Zn6S5O in Pm
functional: SCAN
remark: doubtful: it includes the strain energy of another functional's geometry
formation energy: -1.01 eV/atom

CdGeAsSb in Cc
functional: SevenNet-0 (machine-learned potential)
formation energy: -0.04 eV/atom

K2PbBr4 in C2/m
functional: optPBE-vdW
remark: doubtful: it relaxed to a cell whose proportions differ from the given one's by over 8%
formation energy: -1.68 eV/atom

CaMgCu in P4/nmm
functional: r2SCAN
formation energy: -0.08 eV/atom

CaHfPt₂ in P4/mmm
functional: r2SCAN
formation energy: -1.09 eV/atom

SrPb₂SiCl₂ in Immm
functional: optB88-vdW
formation energy: -1.04 eV/atom

BaCdOS in P6₃mc
functional: PBEsol
formation energy: -1.73 eV/atom

chalcopyrite MgGeP₂
functional: vdW-DF-cx
formation energy: -0.28 eV/atom

TiIr in Pmma
functional: LDA
remark: doubtful: it includes the strain energy of another functional's geometry
formation energy: -0.86 eV/atom

Hg2SnSiP4 in I-4
functional: N12
formation energy: -0.02 eV/atom

YNbGe in P4/nmm
functional: r2SCAN
formation energy: -0.74 eV/atom

RbIO₃ in Pmn2₁
functional: r2SCAN
formation energy: -1.05 eV/atom

CsIn₂NbTe₄ in I4̄2m
functional: r2SCAN
formation energy: -0.56 eV/atom

Ag3AlIn2Te6 in C2
functional: SevenNet-0 (machine-learned potential)
formation energy: -0.34 eV/atom

CdZn2S3 in P63mc
functional: PET-OMat-S+D3(BJ) (machine-learned potential)
formation energy: -0.78 eV/atom

Ba₂PSbO₆ in Fm3̄m
functional: LDA
formation energy: -2.57 eV/atom